Calculated properties

According to r2SCAN+rVV10, cubic rubidium fluoride (100)/hexagonal lithium peroxide (101̄0) has an interfacial work of separation of 0.374 J/m2, a shortest nearest-neighbour distance across the interface of 1.81 angstrom and an interface dipole of -0.106 eV.

According to r2SCAN+rVV10, hexagonal cobalt(101̄1)/trigonal silicon nitride (101̄0) (remark: this method failed a lab check: work of separation) has an interfacial work of separation of 2.53 J/m2.

According to r2SCAN+rVV10, cubic titanium nitride (100)/trirutile zinc antimonate (100) (remark: this method failed a lab check: work of separation) has an interfacial work of separation of 2.62 J/m2.

At the r2SCAN+rVV10 level, hexagonal tantalum diboride (0001)/monoclinic Pt₆Si₅(001) shows an interfacial work of separation of 4.79 J/m2, a shortest nearest-neighbour distance across the interface of 2.48 angstrom and a ΔΦ (film relative to the substrate) of -0.137 eV.

According to r2SCAN+rVV10, Fm-3m NaCl(100) on Fm-3m Li2S(110) has an interfacial work of separation of 0.527 J/m2, a shortest nearest-neighbour distance across the interface of 2.62 angstrom and an interface dipole of -1.35 eV.

At the r2SCAN+rVV10 level, Fm-3m PbSe(110) on Pnma YScO3(100) shows an interfacial work of separation of 0.730 J/m2, a shortest nearest-neighbour distance across the interface of 2.33 angstrom and an interface dipole of 0.299 eV.

At the r2SCAN+rVV10 level, hexagonal titanium diboride (0001)/orthorhombic AlGaN₂(010) [wurtzite (10-10)] (remark: this method failed a lab check: work of separation) shows an interfacial work of separation of 4.12 J/m2.

At the r2SCAN+rVV10 level, cubic scandium antimonide (100)/cubic strontium sulfide (100), coincidence cell 2 (remark: this method failed a lab check: work of separation) shows an interfacial work of separation of 0.432 J/m2.

At the r2SCAN+rVV10 level, cubic rubidium fluoride (100)/cubic scandium fluoride (100) shows an interfacial work of separation of 0.872 J/m2, a shortest nearest-neighbour distance across the interface of 1.94 angstrom and an interface dipole of -2.13 eV.

At the r2SCAN+rVV10 level, I41/amd TiO2(101) on P42/mmc PtS(112) shows an interfacial work of separation of 0.822 J/m2, a shortest nearest-neighbour distance across the interface of 2.04 angstrom and an interface dipole of -0.536 eV.

At the r2SCAN+rVV10 level, P41212 SiO2(001) on P-6m2 InSe(0001) shows an interfacial work of separation of 0.603 J/m2, a shortest nearest-neighbour distance across the interface of 2.18 angstrom and an interface dipole of 2.44 eV.

According to r2SCAN+rVV10, fcc copper(100)/monoclinic Pd₇Se₂(001) has an interfacial work of separation of 2.91 J/m2, a shortest nearest-neighbour distance across the interface of 2.47 angstrom and a ΔΦ (film relative to the substrate) of -0.309 eV.

At the r2SCAN+rVV10 level, orthorhombic copper germanium telluride (010)/cubic barium telluride (100) (remark: this method failed a lab check: work of separation) shows an interfacial work of separation of 0.376 J/m2.

At the r2SCAN+rVV10 level, chromium(110) bonded to molybdenum monocarbide (101̄0) (tungsten carbide type) shows an interfacial work of separation of 5.40 J/m2, an interfacial work of adhesion (bounded above by 2γ of the metal) of 5.40 J/m2, a θc of 43.6 ° and an interfacial spacing d of 1.56 angstrom.

At the r2SCAN+rVV10 level, cubic zinc selenide (110)/cubic zirconium oxysulfide (110) shows an interfacial work of separation of 1.10 J/m2, a shortest nearest-neighbour distance across the interface of 2.32 angstrom and an interface dipole of 0.412 eV.

According to r2SCAN+rVV10, C15 HfMo₂(111)/hexagonal Ta₄AlC₃(0001) has an interfacial work of separation of 5.81 J/m2, a shortest nearest-neighbour distance across the interface of 2.82 angstrom and a ΔΦ (film relative to the substrate) of -0.207 eV.

According to r2SCAN+rVV10, tetragonal magnesium fluoride (100)/orthorhombic germanium difluoride (011), coincidence cell 2 has an interfacial work of separation of 0.457 J/m2, a shortest nearest-neighbour distance across the interface of 2.01 angstrom and an interface dipole of 1.05 eV.

According to r2SCAN+rVV10, cubic rubidium chloride (100)/zinc-blende zinc telluride (110) has an interfacial work of separation of 0.176 J/m2, a shortest nearest-neighbour distance across the interface of 2.36 angstrom and an interface dipole of -1.01 eV.

According to r2SCAN+rVV10, P63/m Nb3Se4(10-10) on P-31m CdAs2O6(10-10) (remark: this method failed a lab check: work of separation) has an interfacial work of separation of 1.95 J/m2.

At the r2SCAN+rVV10 level, cubic potassium tantalate (110)/monoclinic lanthanum tantalate (100) shows an interfacial work of separation of 1.18 J/m2, a shortest nearest-neighbour distance across the interface of 2.47 angstrom and an interface dipole of -1.08 eV.

At the r2SCAN+rVV10 level, P-3m1 Ta2C(10-10) on Pnma SrCaGe(100) (remark: this method failed a lab check: work of separation) shows an interfacial work of separation of 2.27 J/m2.

According to r2SCAN+rVV10, fcc gold(111)/hexagonal titanium monoselenide (101̄0) has an interfacial work of separation of 1.20 J/m2, a shortest nearest-neighbour distance across the interface of 2.59 angstrom and a ΔΦ (film relative to the substrate) of 1.43 eV.

According to r2SCAN+rVV10, cubic calcium oxide (100)/cubic iron disulfide (100) has an interfacial work of separation of 0.454 J/m2, a shortest nearest-neighbour distance across the interface of 3.06 angstrom and an interface dipole of -0.626 eV.

According to r2SCAN+rVV10, cubic iridium(110)/orthorhombic YGe₃(010) has an interfacial work of separation of 4.87 J/m2, a shortest nearest-neighbour distance across the interface of 2.53 angstrom and a ΔΦ (film relative to the substrate) of 2.37 eV.